DFT results

Formula  System  Method  Remark  E_des (product) [eV]
hydroxylated α-Al2O3(0001), with 15.3 bridging OH per nm²  reaction O-H* + SiMe3(NMe2) → O-SiMe3* + HNMe2 (first ligand exchange), 1.37 nm² cell  HSE06-D3(BJ)//r2SCAN+rVV10  not checked against measurements; includes a rearrangement after desorption; the by-product is still bonded  -1.81